Relaxed structures from a DFT study of interstitial Be at the As core of the 30° Shockley partial in BAs (F-43m)

They can include metastable forms and reference structures, such as a clean host or a free molecule. Learned potentials proposed many of the starting structures, and made any amorphous part.

The defect in the dipole's cell (As288B288Be, charge +2), relaxed in r2SCAN:
577
Lattice="18.0959 -16.6167 0.8433 17.1672 16.6167 -0.6945 0 0 13.5337" pbc="T T T"
As 10.554 7.947 -0.261
B 10.56 5.847 -0.222
As 22.321 7.944 -0.151
B 12.529 8.633 -0.166
B 24.262 8.649 -0.216
As 14.531 5.18 -0.109
As 20.401 5.182 -0.093
B 16.486 5.867 -0.09
B 22.341 5.88 -0.139
As 16.466 7.941 -0.105
B 18.421 8.626 -0.103
As 12.545 10.719 -0.147
As 18.426 10.699 -0.081
B 14.52 11.397 -0.088
B 20.379 11.385 -0.104
As 18.513 2.416 -0.016
B 14.586 3.107 -0.05
B 20.449 3.111 -0.044
As 14.57 13.474 -0.018
As 20.408 13.457 -0.05
B 16.542 14.167 0.003
As 16.669 -0.35 0.095
B 12.778 0.335 0.09
B 18.6 0.342 0.073
B 22.66 -2.409 0.229
As 10.867 -0.382 0.179
B 10.934 -2.457 0.255
As 24.713 -5.857 0.384
B 9.042 -5.25 0.386
As 9.029 -3.202 0.368
As 26.688 -3.021 0.424
As 7.091 -5.919 0.491
B 26.684 -5.134 0.475
B 5.188 -2.478 0.598
B 28.706 -2.377 0.773
As 5.263 -0.387 0.765
B 3.362 0.346 0.811
As 34.766 -0.355 0.972
B 32.85 0.353 1.022
As 3.547 2.429 1.01
B 5.55 3.109 1.107
As 28.851 -0.298 1.158
As 5.597 5.191 1.166
B 29.116 3.183 1.297
As 29.141 5.234 1.326
B 7.583 5.851 1.333
B 25.256 5.917 1.442
As 25.241 7.968 1.446
B 9.568 8.658 1.396
As 27.183 2.52 1.488
As 11.573 5.175 1.507
As 23.325 5.197 1.539
As 13.519 7.948 1.542
As 9.683 2.368 1.551
As 21.439 2.422 1.648
B 11.634 3.1 1.581
B 23.365 3.129 1.583
As 17.473 5.178 1.612
B 13.536 5.869 1.564
B 19.42 5.867 1.599
As 19.398 7.937 1.585
B 15.483 8.631 1.582
B 21.345 8.627 1.553
As 15.495 10.709 1.606
As 21.344 10.692 1.571
B 17.457 11.395 1.62
B 21.538 0.349 1.732
As 15.581 2.415 1.668
B 17.525 3.106 1.664
As 17.499 13.47 1.683
B 19.458 14.163 1.67
B 17.748 -13.473 1.847
As 13.75 -0.357 1.81
As 19.605 -0.348 1.766
As 25.4 -0.297 1.753
B 15.682 0.342 1.774
As 15.791 -14.173 1.86
As 17.799 -11.4 1.912
B 19.761 -10.712 1.93
B 15.869 -7.944 1.949
As 15.854 -5.874 1.937
B 17.801 -5.185 1.928
As 11.91 -3.133 1.949
As 17.756 -3.112 1.878
B 13.839 -2.43 1.888
B 19.702 -2.421 1.875
As 8.059 -0.477 1.913
B 9.923 0.318 1.899
B 13.917 -10.698 1.96
As 13.922 -8.634 1.978
As 19.782 -8.636 1.955
B 21.746 -7.952 1.998
As 21.741 -5.872 1.979
B 11.945 -5.202 1.988
B 23.704 -5.176 2.042
As 23.671 -3.095 1.969
B 25.622 -2.361 2.025
As 25.697 -8.663 2.146
B 10.023 -7.966 2.069
As 10.009 -5.909 2.068
B 8.059 -2.518 2.066
As 27.678 -5.857 2.211
B 6.121 -5.242 2.21
As 6.131 -3.186 2.249
B 27.167 0.569 2.177
B 29.663 -5.196 2.376
As 29.705 -3.114 2.452
B 31.706 -2.441 2.523
As 2.391 -0.358 2.496
B 0.467 0.35 2.544
B 6.285 0.337 2.506
As 31.898 -0.356 2.695
B 30.021 0.348 2.781
As 6.54 2.398 2.8
As 30.081 2.451 2.932
B 28.171 5.926 3.034
B 8.571 3.034 3.117
B 26.212 3.286 3.14
As 8.578 5.141 3.072
As 26.21 5.292 3.131
As 10.555 7.952 3.123
B 10.556 5.854 3.161
B 22.347 5.876 3.243
As 22.323 7.941 3.232
B 12.528 8.637 3.219
B 24.269 8.633 3.167
As 12.543 10.724 3.24
As 12.635 2.402 3.322
As 24.329 2.457 3.279
B 14.584 3.105 3.338
B 20.456 3.108 3.338
As 14.53 5.179 3.276
As 20.406 5.18 3.289
B 16.485 5.867 3.294
As 16.466 7.941 3.278
B 18.421 8.627 3.28
As 18.427 10.701 3.302
B 14.518 11.399 3.299
B 20.38 11.389 3.281
As 20.413 13.462 3.337
B 24.366 0.367 3.393
As 18.52 2.416 3.366
As 14.564 13.477 3.372
B 16.536 14.168 3.391
As 18.702 -14.176 3.529
As 16.685 -0.349 3.473
As 22.481 -0.338 3.462
B 12.772 0.332 3.505
B 18.62 0.342 3.45
B 14.847 -13.465 3.575
B 20.677 -13.478 3.553
As 14.883 -11.395 3.633
As 20.734 -11.404 3.623
B 16.832 -10.707 3.613
As 16.846 -8.634 3.637
B 18.8 -7.947 3.642
As 18.788 -5.873 3.629
B 14.872 -5.189 3.628
As 14.829 -3.118 3.582
As 20.699 -3.113 3.593
B 10.931 -2.455 3.649
B 16.767 -2.423 3.557
B 22.646 -2.409 3.615
As 10.852 -0.387 3.597
B 22.709 -10.724 3.689
As 11.004 -8.643 3.738
As 22.735 -8.639 3.707
B 12.947 -7.948 3.679
As 12.931 -5.884 3.669
B 20.743 -5.187 3.651
B 24.709 -7.955 3.804
As 24.715 -5.857 3.767
B 9.031 -5.226 3.78
As 9.008 -3.158 3.771
As 26.703 -3.035 3.801
As 7.091 -5.925 3.876
B 26.69 -5.14 3.856
B 5.195 -2.467 3.988
B 27.227 0.564 4.003
B 28.734 -2.394 4.135
As 5.292 -0.377 4.144
B 3.381 0.347 4.201
As 34.746 -0.354 4.376
As 28.984 -0.321 4.42
B 32.822 0.352 4.429
As 3.55 2.433 4.393
B 5.548 3.12 4.474
As 5.595 5.196 4.549
B 29.135 3.191 4.644
As 27.214 2.512 4.72
As 29.148 5.236 4.695
B 7.581 5.857 4.714
As 25.241 7.964 4.849
B 9.566 8.661 4.781
As 9.625 2.353 4.903
As 11.561 5.165 4.888
As 23.322 5.197 4.932
B 13.528 5.862 4.946
B 25.254 5.916 4.854
As 13.516 7.943 4.925
B 21.343 8.621 4.936
As 25.527 -0.283 5.015
As 15.587 2.414 5.05
As 21.435 2.422 5.04
B 11.599 3.082 4.96
B 17.529 3.106 5.046
B 23.359 3.13 4.975
As 17.474 5.178 4.994
B 19.42 5.866 4.98
As 19.396 7.935 4.967
B 15.482 8.627 4.965
As 15.494 10.704 4.988
As 21.338 10.684 4.956
B 17.456 11.392 5.002
B 21.519 0.348 5.14
As 17.498 13.467 5.064
B 19.453 14.164 5.051
As 15.784 -14.173 5.25
B 17.743 -13.473 5.235
As 13.784 -0.359 5.184
As 19.595 -0.349 5.168
B 15.704 0.341 5.153
As 17.797 -11.399 5.297
B 13.92 -10.696 5.338
B 19.759 -10.71 5.314
As 19.782 -8.633 5.339
B 15.87 -7.944 5.332
As 15.855 -5.875 5.32
B 17.801 -5.186 5.311
As 11.921 -3.144 5.327
As 17.756 -3.113 5.262
As 23.684 -3.083 5.347
B 13.848 -2.433 5.269
B 19.7 -2.423 5.262
B 9.804 0.299 5.265
As 13.925 -8.633 5.36
B 10.027 -7.98 5.446
B 21.747 -7.947 5.383
As 10.018 -5.93 5.439
As 21.744 -5.867 5.362
B 11.952 -5.212 5.369
B 23.71 -5.169 5.423
B 25.648 -2.347 5.388
As 25.696 -8.661 5.53
B 8.044 -2.557 5.53
As 27.675 -5.854 5.598
B 6.113 -5.255 5.595
As 6.115 -3.204 5.643
B 29.657 -5.189 5.766
As 29.692 -3.103 5.847
B 31.687 -2.434 5.914
As 8.036 -0.558 5.924
As 2.383 -0.357 5.867
B 6.225 0.336 5.859
B 0.474 0.353 5.919
As 31.803 -0.341 6.109
B 29.852 0.381 6.202
As 6.525 2.397 6.17
As 30.031 2.464 6.322
B 28.18 5.903 6.414
B 8.566 3.034 6.491
B 26.273 3.115 6.512
As 8.574 5.14 6.452
As 26.245 5.198 6.507
B 10.553 5.852 6.542
As 10.554 7.949 6.505
B 22.34 5.876 6.628
As 22.319 7.939 6.616
B 12.528 8.634 6.601
B 24.26 8.638 6.551
As 12.544 10.719 6.62
B 24.516 0.378 6.741
As 12.634 2.402 6.693
As 24.352 2.438 6.655
B 14.584 3.106 6.716
B 20.45 3.11 6.723
As 14.529 5.179 6.657
As 20.401 5.18 6.674
B 16.485 5.866 6.677
As 16.464 7.94 6.661
B 18.419 8.625 6.664
As 18.423 10.698 6.686
B 14.519 11.397 6.678
B 20.375 11.384 6.664
As 14.567 13.474 6.749
As 20.398 13.457 6.72
As 22.562 -0.339 6.823
B 18.605 0.341 6.84
As 18.515 2.415 6.751
B 16.538 14.168 6.769
As 18.705 -14.174 6.91
B 20.677 -13.474 6.932
B 16.767 -2.425 6.942
As 10.905 -0.385 6.933
As 16.679 -0.351 6.861
B 12.805 0.332 6.856
B 14.823 -13.471 6.962
As 14.873 -11.398 7.017
As 20.734 -11.401 7.005
B 16.827 -10.709 6.997
As 16.844 -8.635 7.021
B 18.8 -7.947 7.026
As 18.79 -5.872 7.012
B 14.872 -5.193 7.012
B 20.747 -5.185 7.035
As 14.831 -3.122 6.966
As 20.706 -3.109 6.975
B 10.941 -2.472 7.023
B 22.66 -2.41 6.996
B 22.709 -10.721 7.071
As 11.004 -8.66 7.12
As 22.734 -8.638 7.091
B 12.947 -7.957 7.063
As 12.932 -5.892 7.053
As 9.05 -3.282 7.145
B 24.708 -7.952 7.188
As 24.712 -5.855 7.152
B 9.055 -5.304 7.158
B 26.684 -5.133 7.242
As 26.689 -3.02 7.191
As 7.091 -5.934 7.257
B 5.172 -2.47 7.367
B 28.706 -2.377 7.54
As 5.207 -0.366 7.498
B 3.322 0.355 7.587
As 34.757 -0.354 7.737
B 32.845 0.354 7.788
As 3.539 2.436 7.777
As 28.852 -0.298 7.924
B 5.545 3.113 7.851
As 5.594 5.191 7.931
B 29.116 3.183 8.064
As 29.141 5.233 8.092
B 7.58 5.854 8.095
B 25.256 5.91 8.208
As 25.242 7.957 8.212
B 9.567 8.659 8.162
As 9.651 2.362 8.271
As 27.183 2.52 8.256
B 11.612 3.091 8.338
As 11.566 5.17 8.267
As 23.324 5.193 8.306
B 13.531 5.866 8.329
As 13.517 7.945 8.308
B 15.481 8.629 8.348
B 21.343 8.621 8.32
As 21.34 10.684 8.337
As 15.583 2.414 8.432
As 21.439 2.421 8.415
B 17.526 3.105 8.43
B 23.365 3.126 8.35
As 17.473 5.177 8.378
B 19.419 5.865 8.365
As 19.396 7.934 8.351
As 15.492 10.707 8.373
B 17.453 11.393 8.387
B 19.446 14.162 8.436
As 19.606 -0.349 8.534
As 25.4 -0.298 8.521
B 15.694 0.341 8.54
B 21.539 0.348 8.5
As 17.491 13.468 8.45
As 15.789 -14.172 8.627
B 17.744 -13.472 8.614
As 17.757 -3.113 8.645
B 19.703 -2.422 8.643
As 8.08 -0.573 8.551
As 13.77 -0.362 8.569
B 9.899 0.312 8.594
As 17.797 -11.399 8.68
B 13.917 -10.699 8.727
B 19.759 -10.711 8.697
As 13.923 -8.635 8.746
As 19.781 -8.635 8.723
B 15.869 -7.946 8.717
As 15.855 -5.876 8.705
As 21.741 -5.872 8.748
B 17.802 -5.186 8.695
As 11.925 -3.146 8.71
As 23.67 -3.095 8.737
B 13.85 -2.435 8.652
B 10.033 -7.998 8.831
B 21.746 -7.952 8.768
As 10.028 -5.958 8.828
B 11.954 -5.217 8.752
B 23.703 -5.176 8.81
B 8.074 -2.593 8.835
B 25.622 -2.361 8.792
As 25.696 -8.663 8.913
B 27.167 0.569 8.944
As 27.678 -5.857 8.978
B 6.117 -5.255 8.974
As 6.126 -3.201 9.008
B 29.662 -5.195 9.143
As 29.705 -3.114 9.219
B 6.295 0.312 9.154
B 31.705 -2.441 9.29
As 2.361 -0.359 9.259
B 0.447 0.351 9.313
As 31.897 -0.356 9.463
B 30.02 0.348 9.549
As 6.553 2.375 9.528
As 30.08 2.452 9.7
As 8.58 5.136 9.831
B 28.172 5.921 9.805
B 8.577 3.028 9.86
B 26.212 3.285 9.908
As 26.21 5.29 9.899
B 10.556 5.851 9.924
As 10.554 7.95 9.888
B 24.267 8.622 9.933
As 24.329 2.457 10.047
As 14.529 5.179 10.04
B 22.346 5.872 10.01
As 16.465 7.94 10.044
As 22.322 7.935 9.998
B 12.528 8.636 9.986
B 18.42 8.626 10.046
As 12.542 10.723 10.007
B 20.379 11.385 10.045
As 12.634 2.403 10.075
As 18.519 2.415 10.133
B 14.583 3.105 10.1
B 20.455 3.107 10.105
As 20.405 5.178 10.056
B 16.484 5.866 10.06
As 18.425 10.699 10.068
B 14.517 11.399 10.066
As 14.562 13.476 10.14
As 20.407 13.459 10.099
As 16.685 -0.35 10.242
As 22.481 -0.338 10.23
B 12.778 0.331 10.245
B 18.619 0.342 10.22
B 24.366 0.367 10.161
B 16.533 14.167 10.159
As 18.696 -14.175 10.296
B 14.846 -13.465 10.343
B 20.672 -13.475 10.317
B 16.768 -2.424 10.325
As 10.864 -0.388 10.311
As 14.882 -11.395 10.401
As 20.731 -11.403 10.39
B 16.831 -10.706 10.381
As 16.845 -8.634 10.405
B 12.948 -7.951 10.449
B 18.799 -7.947 10.41
As 12.933 -5.888 10.439
As 18.788 -5.873 10.397
B 14.873 -5.19 10.396
B 20.743 -5.187 10.42
As 14.831 -3.12 10.35
As 20.698 -3.113 10.361
B 10.937 -2.469 10.401
B 22.646 -2.409 10.383
B 22.71 -10.731 10.454
As 11.007 -8.65 10.512
As 22.735 -8.644 10.477
As 24.715 -5.859 10.536
B 9.051 -5.296 10.527
As 9.044 -3.262 10.505
B 24.709 -7.958 10.572
As 7.093 -5.94 10.638
B 26.69 -5.142 10.623
As 26.703 -3.035 10.569
B 5.19 -2.477 10.741
As 5.262 -0.379 10.841
B 27.227 0.564 10.771
B 28.734 -2.395 10.903
B 3.358 0.347 10.952
As 34.742 -0.355 11.147
As 28.984 -0.322 11.189
B 32.819 0.352 11.2
As 3.545 2.426 11.155
B 5.555 3.086 11.206
As 5.601 5.177 11.314
B 29.135 3.191 11.415
As 27.214 2.513 11.488
As 29.148 5.237 11.467
B 7.586 5.841 11.48
B 9.567 8.657 11.548
As 8.018 -0.634 11.647
As 9.654 2.366 11.647
B 25.254 5.917 11.622
As 25.241 7.965 11.618
B 11.619 3.089 11.725
B 23.359 3.13 11.743
As 11.566 5.169 11.651
As 23.321 5.197 11.699
B 13.532 5.864 11.712
B 19.42 5.866 11.747
As 13.518 7.944 11.691
As 19.397 7.935 11.734
B 15.483 8.628 11.732
B 21.343 8.621 11.701
As 21.34 10.685 11.719
As 25.527 -0.283 11.782
As 15.584 2.415 11.815
As 21.434 2.422 11.808
B 17.527 3.105 11.812
As 17.473 5.178 11.76
As 15.495 10.705 11.755
B 17.458 11.392 11.769
As 17.5 13.466 11.831
B 19.458 14.161 11.817
As 13.766 -0.358 11.949
As 19.594 -0.348 11.936
B 15.692 0.342 11.919
B 21.518 0.348 11.908
As 15.783 -14.173 12.019
B 17.742 -13.473 12.004
As 17.754 -3.113 12.031
B 13.845 -2.432 12.035
B 19.699 -2.422 12.03
B 9.837 0.307 12.003
As 17.796 -11.4 12.065
B 13.92 -10.695 12.108
B 19.759 -10.711 12.082
As 13.924 -8.632 12.13
As 19.782 -8.634 12.107
B 15.87 -7.944 12.101
As 15.853 -5.874 12.09
As 21.745 -5.868 12.13
B 11.95 -5.208 12.136
B 17.8 -5.185 12.08
As 11.917 -3.139 12.095
As 23.684 -3.083 12.115
B 10.028 -7.98 12.221
B 21.748 -7.949 12.15
As 10.018 -5.931 12.216
B 23.71 -5.169 12.19
B 8.071 -2.589 12.215
B 25.648 -2.348 12.155
As 25.697 -8.669 12.298
As 27.675 -5.856 12.365
B 6.116 -5.254 12.355
As 6.127 -3.202 12.392
B 29.656 -5.191 12.533
As 29.692 -3.104 12.615
As 2.396 -0.362 12.635
B 6.271 0.28 12.579
B 31.687 -2.435 12.682
B 0.483 0.35 12.687
As 31.803 -0.342 12.879
As 6.536 2.403 12.947
B 29.852 0.38 12.971
As 30.032 2.463 13.09
As 8.581 5.133 13.228
B 28.178 5.909 13.186
B 8.608 3.01 13.268
B 26.273 3.117 13.279
As 26.244 5.201 13.276
As 24.352 2.44 13.422
B 24.515 0.379 13.508
Be 7.993 0.453 13.495
As 12.637 2.405 13.462
As 22.562 -0.338 13.59
As 18.709 -14.176 13.677
B 14.824 -13.472 13.731
B 20.683 -13.478 13.7
As 14.824 -3.118 13.735
As 20.705 -3.108 13.741
B 16.762 -2.423 13.709
As 14.874 -11.398 13.785
As 20.736 -11.404 13.772
B 16.827 -10.709 13.765
B 22.713 -10.731 13.836
As 16.844 -8.635 13.788
B 12.944 -7.952 13.832
B 18.8 -7.947 13.793
As 12.927 -5.885 13.823
As 18.79 -5.872 13.779
B 14.868 -5.189 13.78
B 20.747 -5.184 13.801
As 11.001 -8.65 13.896
As 22.737 -8.643 13.856
B 24.709 -7.956 13.954
